{"formula": "amorphous indium gallium zinc oxide with an atomic ratio of In:Ga:Zn = 1:3:2", "case": "O atom (bonded to 1 Ga and 3 Zn; to 1 Ga and 2 Zn without the defect; 3.37 Å from the defect) at an O vacancy holding one H (charge -1; as H on metal; the missing O was bonded to 1 Ga and 3 Zn; nearest metals Ga at 1.6 Å, Zn at 1.6 Å, Ga at 2.0 Å, Ga at 3.2 Å and Ga at 3.3 Å)", "xc": "LAK on r2SCAN geometries", "remark": "such values missed their lab check; a learned potential made the glass; it may ionize in a larger cell; metals trap two of the electrons, and in HSE06 such forms are almost never as stable as charge +1", "quadrupole coupling C_Q of ¹⁷O [MHz]": -3.88}
{"formula": "isolated system of one neutral boron atom and one neutral arsenic atom", "case": "lowest electronic state found, classical scattering, repulsive part of the potential, vs. center-of-mass energy", "xc": "scalar-relativistic LDA", "remark": "not checked against measurements", "momentum-transfer cross section (at 100 eV) [Å²]": 2.08, "momentum-transfer cross section (at 300 eV) [Å²]": 1.12, "momentum-transfer cross section (at 1000 eV) [Å²]": 0.514, "momentum-transfer cross section (at 3000 eV) [Å²]": 0.206}
{"formula": "bare amorphous HfO2", "case": "etch step *HfF3 + HF(g) → *HfF3-F + H (on 1 O) (HF splitting its H-F bond; once the site has reacted with 3 HF), 1.19 nm² cell", "xc": "RPBE//r2SCAN+rVV10", "remark": "not checked against measurements; a higher saddle may lie on the way; a lower path may exist; one patch of a glass that a learned potential made", "activation barrier (from the adsorbed state) [eV]": 0.83, "transition-state energy (relative to the separated reactants) [eV]": 0.54}
{"formula": "the gas-phase dissociation GeOF2 → GeOF + F", "xc": "ωB97M-V//ωB97X-D3(BJ)", "remark": "not checked against measurements", "bond dissociation energy at 0 K [eV]": 4.43}